Calculated properties

compound, symmetry, case, functional, remark, result
a-SiO2 between two TiN(001) contacts (1.7 extra O/nm²), -, "H on O's site (2.0 Å into the amorphous SiO2 from the electrode's outer plane; nearest its centre are H at 0.0 Å, Si at 1.5 Å and Ti at 2.1 Å) in a stack", PBEsol on r²SCAN geometries, atoms' shifts narrowly missed their lab check; one small model of the interface, initial-state contribution to the defect-induced N 1s binding-energy shift of an atom 2.7 Å from the defect's center 0.20 eV; initial-state contribution to the defect-induced N 1s binding-energy shift of an atom 2.8 Å from the defect's center 0.09 eV; initial-state contribution to the defect-induced O 1s binding-energy shift of an atom 2.8 Å from the defect's center -0.22 eV; initial-state contribution to the defect-induced Si 2p binding-energy shift of an atom 2.9 Å from the defect's center -0.73 eV; initial-state contribution to the defect-induced O 1s binding-energy shift of an atom 2.9 Å from the defect's center -0.07 eV; initial-state contribution to the defect-induced N 1s binding-energy shift of an atom 2.9 Å from the defect's center -0.06 eV
CH3CH2OH* → CH3CHOH* + H* on Mo(110) already carrying 10.7 × 10¹⁴ O adatoms/cm², -, cell cross-section 1.12 nm^2, optB88-vdW//rev-vdW-DF2, the same calculation in rev-vdW-DF2 missed its lab check on clean surfaces' barriers; the layer rearranges into a lower form than its reference; the layer has a lower arrangement that the search missed, reverse activation energy relative to the separately adsorbed products 1.07 eV
amorphous As2Se3, -, "one H2 molecule, at one cell's lowest site, centred 3 Å from the nearest atom of the undisturbed glass, closest contact H to Se 3.00 Å, at rest", r²SCAN+rVV10, a learned potential made the glass, overall charge on the molecule by Bader partitioning -0.02 e; molecular bond length 0.749 Å; Δr_max of the host atoms 0.10 Å; ΔE_strain of the amorphous host 0.01 eV
"Si(111), with one OH on each top Si atom", -, "Hf atom (bonded to 4 Cl, and to 2 O of the surface) of intact adsorbed HfCl4, coverage 0.87 per nm²", HSE06 ΔSCF on r²SCAN+rVV10 geometries, "its lab check passed, but had no case like this; an idealized termination; its calibration, in a metal, may not carry over; less sure, as electrons probably drifted into a level that the hole pulls down; less sure for a transition metal in a compound", "Hf 4f7/2 BE (vs. E_vac of the adsorbate-free surface, one-point calibration to experiment) 21.91 eV"
bare (11-20)-oriented 4H-SiC, -, "removal of one surface atom as Si(g), 1.07 nm^2 surface supercell", rev-vdW-DF2//r²SCAN+rVV10, not checked against measurements; an upper bound, "energy required for removal at the least strongly held site found, any ligands being taken from the surface 6.78 eV"
corundum (aluminum oxide), -, "gallium atom occupying an aluminum lattice site adjacent to a silicon atom occupying an aluminum lattice site, charge 0, spin 1/2, about C3 symmetry, nucleus: Ga with 3 O at 1.96 Å, part of the defect and with the most spin", r²SCAN on HSE06 geometries, this charge is never the stable one; the isotropic part lacks core polarization; in a test radical the isotropic part was over 25% off the all-electron value, ⁶⁹Ga isotropic hyperfine coupling 8888 MHz; ⁶⁹Ga anisotropic hyperfine parameter b (A∥ = a + 2b) 6.62 MHz
H-covered InN(000-1) surface, -, "reaction InCH3(g) + H* → InH(CH3)* (insertion in a surface bond) at a surface N atom, fractional H surface coverage 0.75, slab supercell with 1.30 nm² surface area per side", RPBE//r²SCAN+rVV10, not checked against measurements, activation barrier from the adsorbed state 1.54 eV; apparent activation energy (TS relative to the separated reactants) 0.98 eV; activation energy of the reverse reaction 0.86 eV
wurtzite beryllium oxide, -, "oxygen vacancy, M_tot = 0 μ_B at q = -2, M_tot = 1 μ_B at q = -3", HISS, one charge is never the lowest (negative U); this method missed its lab check, (2−/3−) CTL above the VBM 9.67 eV; (2−/3−) CTL below the CBM 1.18 eV
"SiH(NMe2)3 adsorbed on Ge(100)-(2×1), with one OH and one H on each dimer, and every OH on the same side of the row", -, "coverage 0.78 per nm², reacted: SiC6H20N3O (with OH from the surface, unbound), 1 Si-H bond opened and 1 N-H bond formed", r²SCAN+rVV10, not checked against measurements; other products may be lower, "ΔE_ads, reactive, from the gas phase (exothermic < 0) -1.45 eV"
single-layer NbOI2 with the NbOI2 structure, -, "biaxially strained by -1%, polar distortion removed, polar-phase cell retained", HSE06 on r²SCAN+rVV10 geometries, not checked against measurements, energy difference ΔE (this structure minus the polar one) 8.78 meV per 8-atom cell
cubic cadmium telluride, -, "osmium atom occupying a cadmium lattice site, M_tot = 0 μ_B at q = +2, M_tot = 1 μ_B at q = +1", DFT-HSE06, -, (2+/+) CTL above the VBM 0.45 eV; (2+/+) CTL below the CBM 1.06 eV
interstitial hydrogen near the interface between amorphous La2O3 and the underlying amorphous HfO2, -, "5.2 Å from interface 1 in a-HfO2, bonded to 1 O for q = +1 and to 3 Hf for q = -1", DFT-HSE06, "one site in one model; the H stays a proton, with its electrons on the stack's own atoms; this method missed its lab check", U_eff = E(q+1) + E(q−1) − 2E(q) at q = 0 -3.57 eV
clean Cu2O(111), -, "surface Cu atom (bonded to O, and to Cl of the adsorbate; 0.7 Å below the adsorbate-free surface's top heavy atom) beside reacted SiH2Cl2 (split into ClH2Si (on Cu and O) and Cl (on Cu)), θ = 0.81 nm⁻²", PBEsol ΔSCF on r²SCAN+rVV10 geometries, "its lab check passed, but had no case like this; another termination may be more stable; the surface is metastable, as it has a lower form; includes a rearrangement of the slab; its calibration, in a metal, may not carry over; other products may be lower; less sure for a transition metal in a compound", "Cu 2p3/2 BE (vs. E_vac of the adsorbate-free surface, one-point calibration to experiment) 937.72 eV"
niobium arsenide, I4_1md, "free-standing 0.68 nm thick (112) film, asymmetric slab of 6 atomic layers, ordered Cl adlayer (3.2 atoms/nm²) on the Nb-terminated top surface", DFT-r2SCAN, "magnetic here, unlike the bulk, perhaps spuriously", relaxed interlayer distance between layers 1 and 2 from the top 0.148 Å; relaxed interlayer distance between layers 2 and 3 from the top 2.014 Å; relaxed interlayer distance between layers 3 and 4 from the top 0.372 Å
rutile SnO2, P42/mnm, "Ga on Sn's site next to a vacancy of O, charge +2, spin 1/2, about Cs symmetry, nucleus: Sn with 6 O at 2.02 to 2.21 Å, 2.21 Å from the atom with the most spin", DFT-HSE06, -, spin-up minus spin-down electron count in the atom's Voronoi cell -0.006 electrons; PAW-sphere s spin population of the atom -0.003 electrons; atomic p spin population ρp (PAW sphere) -0.006 electrons; d-orbital spin population in the atom's PAW sphere -0.002 electrons; Nf↑ − Nf↓ in the atom's PAW sphere 0.001 electrons
amorphous In-Ga-Zn oxide (In:Ga:Zn = 10:1:1), -, "O atom (bonded to 3 In and 1 Zn; 2.58 Å from the defect) at an O vacancy (charge +2; the missing O was bonded to 4 In; nearest metals In at 2.1 Å, In at 2.2 Å, In at 2.5 Å, In at 2.6 Å and Zn at 3.4 Å)", DFT-r2SCAN, "not checked against measurements; a learned potential made the glass; without the cell's charged background, about 0.2 eV higher per unit of positive charge; with the core hole its sign may differ", initial-state O 1s core-level binding energy shift relative to the O average in the defect-free film 0.58 eV; change in the atom's initial-state O 1s binding energy on introducing the defect 0.44 eV
IGZO, P2/m, "tungsten atom occupying a gallium lattice site, Ga and Zn ordered in rows, charge +2, spin 1/2, about Cs symmetry, nucleus: Zn with 4 O at 1.92 to 2.06 Å, 3.3 Å from the atom with the most spin, mean of 2 alike", DFT-HSE06, sensitive to the k-mesh; the isotropic part lacks core polarization, isotropic hyperfine coupling constant of ⁶⁷Zn 1.30 MHz; ⁶⁷Zn dipolar hyperfine coupling T (A∥ = a_iso + 2T) 0.11 MHz
amorphous Si3N4 with 4.3 NH2/nm² and 4.3 NH/nm², -, "band of the umbrella of CH3 bonded to N (6 modes per cell) at the reacting site after the step N-H* + Hf(NMe2)4 → N-Hf(NMe2)3* + HNMe2, supercell cross-section 1.2 nm²", r²SCAN+rVV10, "such values missed their lab check in r2SCAN+rVV10; one small patch, and a learned potential made the glass; the product may have lower forms", harmonic band position averaged over modes with intensities as weights 1440 cm⁻¹; harmonic frequency with H replaced by D 1102 cm⁻¹
"hydroxylated monoclinic HfO2(-111), with 2.3 terminal OH and 2.3 bridging OH per nm²", -, "band of the bend of OH bonded to Mo (mixed with the Hf-O stretch of O bonded to Hf and Mo; one mode per cell) at the reacting site after the step O-MoO2Cl* + H2O → O-MoO2(OH)* + HCl (earlier: MoO2Cl2 binds at O-H and loses Cl as HCl), 1.3 nm² cell", r²SCAN+rVV10, such values missed their lab check in r2SCAN+rVV10; the product may have lower forms, ν̃_harm 577 cm⁻¹
amorphous In-Zn oxide (In:Zn = 1:2), -, "O atom (bonded to 2 In and 2 Zn; 3.64 Å from the defect) at interstitial H (charge -1; as a hydroxyl; nearest metals Zn at 2.3 Å, Zn at 2.4 Å, In at 2.8 Å, Zn at 3.0 Å and In at 3.0 Å)", HSE06 on r²SCAN geometries, "such values missed their lab check; a learned potential made the glass; it may ionize in a larger cell; metals trap two of the electrons, and in HSE06 such forms are almost never as stable as charge +1; the sign means little, as η is near 1", oxygen-17 quadrupolar coupling C_Q -1.90 MHz
H/Si(001)-(2×1) surface subjected to −3.0% in-plane biaxial strain, -, "neutral Ga atom on Si's site, slab area 2.22 nm² per cell", r²SCAN+rVV10, -, "mean length of the Ga atom's bonds to the host (in the sixth atomic layer) 2.35 Å; mean length of the Ga atom's bonds to the host (in the ninth atomic layer) 2.35 Å; mean length of the Ga atom's bonds to the host (in the top atomic layer, without that site's H) 2.36 Å"
dysprosia, Ia-3, palladium in an interstitial position, DD-RSH-CAM, -, "r_min(Pd–O), charge state q = +4 2.01 Å; r_min(Pd–O), charge state q = +3 2.04 Å; r_min(Pd–O), charge state q = +2 2.23 Å; r_min(Pd–O), charge state q = +1 2.26 Å; r_min(Pd–O), charge state q = 0 1.99 Å; r_min(Pd–O), charge state q = -2 2.28 Å"
Ni(CH2CHCH2)Cp adsorbed on Ni-terminated δ-Ni2Si(100) (axes b < a < c) precovered with 7.6 H per nm², -, 1.05 nm² cell, r²SCAN+rVV10//rev-vdW-DF2, the same calculation in rev-vdW-DF2 missed its lab check on clean surfaces; it binds differently on the clean surface, change in E_ads with respect to the pristine surface (positive = less strongly bound) 1.30 eV
a-GaZnO (Ga:Zn = 5:1), -, "O atom (neighbours Ga at 1.80 Å (which has 4 O), Ga at 1.86 Å (6 O), Ga at 2.33 Å (5 O); 3.69 Å from the defect) at an O vacancy (charge 0; the missing O was bonded to 3 Ga; nearest metals Ga at 1.3 Å, Ga at 1.4 Å, Ga at 3.0 Å, Ga at 3.2 Å and Ga at 3.5 Å), broadening of 1 eV, energy axis shifted so the ZnO peak matches experiment", r²SCAN with a full core hole, such values missed their lab check; a learned potential made the glass; includes a lasting rearrangement of the glass, onset energy of the oxygen K-edge NEXAFS spectrum at the 0.25 Mb level 531.99 eV; centre of gravity of the oxygen K-edge X-ray absorption spectrum over 528–548 eV 538.96 eV; O K-edge XAS peak position (1st of 2 peaks) 534.2 eV; O K-edge NEXAFS peak energy (2nd peak out of 2) 541.6 eV
pseudomorphic Si0.75Ge0.25/Si(001), -, "Si atom (bonded to 1 H at 1.68 Å, 3 Si at 2.33 to 2.34 Å and 1 Ge at 2.57 Å; bonded to the added H; 7.8 Å into the Si0.75Ge0.25 from the other interface) at interstitial H (charge -1; 7.8 Å into the Si0.75Ge0.25 from the interface) in a stack", r²SCAN ΔSCF on HSE06 geometries, atoms' shifts narrowly missed their lab check; one small model of the interface; the frozen core made Si's shifts 12% too large in test molecules, Si 2p XPS peak shift towards higher binding energy from the mean peak position inside defect-free Si0.75Ge0.25 -0.41 eV
P21/c Hf0.5Zr0.5O2 with 12.5% of the cations replaced by Ti, -, "-2% biaxial strain relative to the polar phase's (001) plane, lowest-energy orientation for this phase, one Hf14Zr14Ti4O64 SQS cell", r²SCAN+rVV10, -, V per cation 33.01 Å3; half the trace of the in-plane stress tensor (tensile positive) -8.8 GPa
cubic gallium antimonide, -, "vacancy on Sb's site, q = +1, without phonon-carrier scattering", PBEsol (partly with r²SCAN force constants) + T-matrix and Boltzmann transport, "the same calculation in r2SCAN missed its lab check on dopants that give free carriers; the defect's scattering is probably a little low; from a small supercell, whose images affect the defect strongly; the host's gap nearly or wholly closes in this functional; a lower structure may have been missed; this charge state may not be the stable one", "threshold defect concentration (10% decrease in lattice thermal conductivity κ_lat, 300 K) 7.8e+17 cm⁻³; threshold defect concentration (50% decrease in lattice thermal conductivity κ_lat, 300 K) 2e+19 cm⁻³"
the reaction Ni(EtCp)2* → Ni(EtCp)* + (EtCp)* on Ni/Si-terminated NiSi(111) precovered with 2.6 Si per nm², -, 1.54 nm² cell, harmonic transition-state theory on RPBE//rev-vdW-DF2, "DFT didn't follow the whole path; may be too fast, as any rise to the separated fragments isn't counted", "200 °C forward rate constant, log10(k/s⁻¹) -3.7; 300 °C forward rate constant, log10(k/s⁻¹) -0.8; 400 °C forward rate constant, log10(k/s⁻¹) 1.2; base-10 logarithm of the reactive sticking coefficient at 300 °C -19.1"
ZnEt2 adsorbed on bare anatase TiO2(001), -, "coverage 0.78 per nm², intact", ωB97M-V//r²SCAN+rVV10, "not checked against measurements; the real surface's reconstruction is left out; the surface is metastable, as it has a lower form; at best metastable, as a reacted form is lower in r2SCAN+rVV10; a bond of the surface opens", Ead (negative values indicate attraction to the surface) -1.56 eV
heavily Mg-doped InAlP2 (P-4m2) with 6.25% substitution on the Al sublattice (6.8×10²⁰ cm⁻³), -, "neutral dopants arranged periodically in an ordered alloy, fixed undoped r2SCAN cell, without spin-orbit interaction", HSE06 on r²SCAN geometries, not checked against measurements, "VBM position above EF in the charged, jellium-compensated undoped cell with the same hole count 0.233 eV"
thermal W ALD on W(110) using W((CH3)3CN)2(N(CH3)2)2 followed by NH3 and then H2, -, "doses: 10 Pa for 2 s then 100 Pa for 10 s then 100 Pa for 10 s, with 5 s purges", a mean-field microkinetic model on optB88-vdW//rev-vdW-DF2 (worse than guessing on published processes), "this model missed its lab check; the model has no sink for the precursor's carbon, so any that stays limits growth; no growth of W, with solid WC favoured; that may be false, as this functional puts deposition too far uphill", net growth per cycle (GPC) of W at 100 °C 0.00 atoms/nm²; net growth per cycle (GPC) of W at 200 °C 0.00 atoms/nm²; net growth per cycle (GPC) of W at 300 °C 0.00 atoms/nm²; net growth per cycle (GPC) of W at 400 °C 0.00 atoms/nm²
N vacancy near the interface of SiO2 on the polar faces of GaN, -, "in GaN, 3.2 Å from interface 2 (GaN (000-1), N face, against SiO2), 4 Ga neighbours", DFT-HSE06, one site in one model; a metastable level; not converged with the cell's size; this method missed its lab check; includes rebonding, "trap energy ET − Ev in GaN band-edge reference, vertical transition +2 → +1 1.82 eV; structural relaxation energy after vertical charging, q = +2 to q = +1 1.03 eV; trap energy ET − Ev in GaN band-edge reference, vertical transition +1 → +2 -0.16 eV; structural relaxation energy after vertical charging, q = +1 to q = +2 0.96 eV; total mass-weighted displacement, +2/+1 10.8 amu^½ Å"